First-principles data

[DD-r2SCANH] SbNO2F6 (Cmmm, orthorhombic): theoretical bandgap energy = 10.0 eV
[HSE06] In4BP2As3 (R3m, rhombohedral): theoretical bandgap energy = 0.0 eV
[HSE06] NiVGe (P-6m2, hexagonal): theoretical bandgap energy = 0.0 eV
[HSE06] ScKTe2 (R-3m, rhombohedral), on the lattice of RbScTe2: theoretical bandgap energy = 1.6 eV
[HSEsol+SOC] Pt2BaAs (I-42d, tetragonal): theoretical bandgap energy = 0.0 eV
[HSE06+D3(BJ)] Bi2Te3-type In2Te3 (R-3m), at 0.5 GPa: theoretical bandgap energy = 0.0 eV; vs experimental value: In2Te3 (α, F-43m) at ambient pressure: band gap 1.1 eV (298 K)
[HSE06] Tl4HClBr2 (P2/m, monoclinic): theoretical bandgap energy = 1.9 eV
[vdW-DF-C09] S (P21/c, monoclinic), at 1.5 GPa: theoretical bandgap energy = 2.1 eV; vs experimental value: S (native sulfur, Fddd) at ambient pressure: band gap 2.6 eV (approximate)
[HSE06] Cu2MgSiSSe3 (Cm, monoclinic), -1.6% biaxial strain in the (001) plane: theoretical bandgap energy = 2.3 eV
[sX-LDA] Sc2BaTe4O12 (P-1, triclinic): theoretical bandgap energy = 4.4 eV
[r2SCAN50] C11H7N (P21, monoclinic), +2.25% biaxial strain in the (001) plane: theoretical bandgap energy = 5.7 eV
[N12] Al2HgAgO4 (P-6m2, hexagonal): theoretical bandgap energy = 0.0 eV
[TM] SnPb3Cd2S6 (P3m1, trigonal): theoretical bandgap energy = 0.3 eV
[LDA] AsO2 (Pmna), at 6 GPa: theoretical bandgap energy = 0.0 eV
[PBEsol+DMFT] Zr2Mo2CrC5 (R3m): theoretical bandgap energy = 0.0 eV
[HSE06+D3] Y2H2FBr3 (P3m1, trigonal), on the lattice of Sc2H2FBr3: theoretical bandgap energy = 4.4 eV
[DD-PBE0] NaCs2NF6 (Fm-3m, cubic), at 3 GPa: theoretical bandgap energy = 5.9 eV
[HSE06] Ta2HfGe2 (P4/mbm, tetragonal), -2% uniaxial strain along [110]: theoretical bandgap energy = 0.0 eV
[HISS] V6Cr5Zn (Immm): theoretical bandgap energy = 0.0 eV
[r2SCAN+D3(BJ)] V2Zr2Se7Te (Pm): theoretical bandgap energy = 0.0 eV
[r2SCAN+D3(BJ)-ATM] C2N2O6S2 (C2/c, monoclinic), at 1.5 GPa: theoretical bandgap energy = 4.1 eV
[DD-PBE0] xenotime-type LuAsO4: theoretical bandgap energy = 6.9 eV
[HSE06] InPd3 (Pm-3m, cubic), +3.6% biaxial strain in the (110) plane: theoretical bandgap energy = 0.0 eV
[LAK] Sb2O5 (Pbam, orthorhombic): theoretical bandgap energy = 0.4 eV; vs experimental value: Sb2O5 (phase not stated): band gap 3.0 eV (anodic passive film on the metal)
[r2SCAN+SOC] CrInCs2Br6 (Fm-3m, cubic) (remark: not the ground state): theoretical bandgap energy = 1.1 eV
[PBEsol] C40 CrSi2 (P6222, hexagonal): theoretical bandgap energy = 0.3 eV; vs experimental value: band gap 0.35 eV (C40 hexagonal, indirect)
[LDA] MoLi2F6 (P312, trigonal), -0.5% biaxial strain in the (0001) plane: theoretical bandgap energy = 0.0 eV
[HSE06] ZrCaN2 (R-3m, rhombohedral): theoretical bandgap energy = 1.4 eV
[r2SCAN] FeTlH6 (R-3, rhombohedral) (remark: not the ground state): theoretical bandgap energy = 0.0 eV
[RS-DDH] AlGa5P5As (P3m1, trigonal): theoretical bandgap energy = 1.7 eV
[MVS] TaHfTeSSe2 (Pm, monoclinic), +2.4% biaxial strain in the (001) plane: theoretical bandgap energy = 0.0 eV
[M08-SO] HfSrSe3 (Cmcm, orthorhombic): theoretical bandgap energy = 3.2 eV